First-principles data

vdW-DF2 gives TaS2 (R-3m) (+6.75% shear strain between [11-20] and [1-100]) a softest optical mode frequency at q = 0 (negative if unstable) of 169.8 cm⁻¹.

PBEsol gives tetragonal TlInSeI6 (I-4, tetragonal) a softest optical mode frequency at q = 0 (negative if unstable) of 12.32 cm⁻¹.

PBEsol predicts that AuRhCu2 (P4/mmm) has a softest optical mode frequency at q = 0 (negative if unstable) of 92.49 cm⁻¹.

rVV10 gives Zr3S2Se4 (P3m1) a softest optical mode frequency at q = 0 (negative if unstable) of 21.83 cm⁻¹.